First-principles data

[r²SCAN+U] Mn2ScSbO6 (space group P1, #1), elements: metals: E_form of the lowest-energy stoichiometric antisite pair = 0.01 eV